First-principles data

zinc-blende BN, bromine replacing nitrogen; DD-RSH-CAM; nearest-neighbour Br–B distance, charge state -1: 1.85 angstrom; Br off-site displacement, q = -1: 0.04 angstrom; nearest-neighbour Br–B distance, charge state -2: 1.85 angstrom; Br off-site displacement, q = -2: 0.04 angstrom